Simulation summary

Compound	Symmetry	Functional	Result
Ba3Zn3Bi	P63/m	r²SCAN	field gradient Vzz (Ba) 12.6 ×10²¹ V/m²; field gradient's asymmetry (Ba) 0.79; quadrupole coupling size (Ba) 71.9 MHz; highest NQR line (Ba) 39.5 MHz; field gradient Vzz (Bi) -39.3 ×10²¹ V/m²; field gradient's asymmetry (Bi) 0.00
Mg2Pt	I4/mcm, tetragonal	r²SCAN	field gradient Vzz (Mg) -2.47 ×10²¹ V/m²; field gradient's asymmetry (Mg) 0.90; quadrupole coupling size (Mg) 11.9 MHz; highest NQR line (Mg) 3.20 MHz
AcCs2Np2O7	P21, monoclinic	r2SCAN+U	field gradient Vzz (Ac) 30.5 ×10²¹ V/m²; field gradient's asymmetry (Ac) 0.22
FeSi2Y	P21/m, monoclinic	r²SCAN	field gradient Vzz (Y) 2.55 ×10²¹ V/m²; field gradient's asymmetry (Y) 0.40; field gradient Vzz (Fe) 3.71 ×10²¹ V/m²; field gradient's asymmetry (Fe) 0.86
BiNaPb	Cmc21, orthorhombic	r2SCAN+rVV10	field gradient Vzz (Na) 0.32 ×10²¹ V/m²; field gradient's asymmetry (Na) 0.10; quadrupole coupling size (Na) 0.806 MHz; highest NQR line (Na) 0.404 MHz; field gradient Vzz (Pb) 7.25 ×10²¹ V/m²; field gradient's asymmetry (Pb) 0.40
Mg8Cu2Ag	C2/m	r²SCAN	field gradient Vzz (Cu) -1.59 ×10²¹ V/m²; field gradient's asymmetry (Cu) 0.80; quadrupole coupling size (Cu) 8.47 MHz; highest NQR line (Cu) 4.66 MHz; field gradient Vzz (Ag) 0.84 ×10²¹ V/m²; field gradient's asymmetry (Ag) 0.35
La6MgSn2S14	P3	r²SCAN	field gradient Vzz (Mg) 0.176 ×10²¹ V/m²; field gradient's asymmetry (Mg) 0.00; quadrupole coupling size (Mg) 0.845 MHz; highest NQR line (Mg) 0.253 MHz
CuGaRuZn	Pmmm, orthorhombic	r²SCAN	field gradient Vzz (Ga) 7.23 ×10²¹ V/m²; field gradient's asymmetry (Ga) 0.92; quadrupole coupling size (Ga) 29.9 MHz; highest NQR line (Ga) 16.9 MHz
Ni3Rh4V2	C2/m, monoclinic	r²SCAN	field gradient Vzz (V) 1.07 ×10²¹ V/m²; field gradient's asymmetry (V) 0.80; quadrupole coupling size (V) 1.34 MHz; highest NQR line (V) 0.268 MHz
In3Sc2Zn3	Pmmm, orthorhombic	r²SCAN	field gradient Vzz (Sc) 0.07 ×10²¹ V/m²; field gradient's asymmetry (Sc) 0.13; quadrupole coupling size (Sc) 0.360 MHz; highest NQR line (Sc) 0.077 MHz
PdRu6V5	Immm, orthorhombic	r²SCAN	field gradient Vzz (Pd) 1.41 ×10²¹ V/m²; field gradient's asymmetry (Pd) 0.74; quadrupole coupling size (Pd) 22.5 MHz; highest NQR line (Pd) 6.21 MHz
PuCl6	R-3	r2SCAN+rVV10	field gradient Vzz (Cl) 9.23 ×10²¹ V/m²; field gradient's asymmetry (Cl) 0.39; quadrupole coupling size (Cl) 18.2 MHz; highest NQR line (Cl) 9.34 MHz
TiW7	Im-3m, cubic	r²SCAN	field gradient Vzz (Ti) 0.00 ×10²¹ V/m²
CaRu4Ge6	I-42m	r²SCAN	field gradient Vzz (Ca) 3.37 ×10²¹ V/m²; field gradient's asymmetry (Ca) 0.00; quadrupole coupling size (Ca) 3.33 MHz; highest NQR line (Ca) 0.713 MHz; field gradient Vzz (Ru) 6.75 ×10²¹ V/m²; field gradient's asymmetry (Ru) 0.07
ScY3Zn2	Pmc21, orthorhombic	r²SCAN	field gradient Vzz (Sc) -0.91 ×10²¹ V/m²; field gradient's asymmetry (Sc) 0.51; quadrupole coupling size (Sc) 4.85 MHz; highest NQR line (Sc) 1.01 MHz
Ba4Bi8Pd	Pmm2, orthorhombic	r2SCAN+rVV10	field gradient Vzz (Pd) -0.85 ×10²¹ V/m²; field gradient's asymmetry (Pd) 0.85; quadrupole coupling size (Pd) 13.6 MHz; highest NQR line (Pd) 3.69 MHz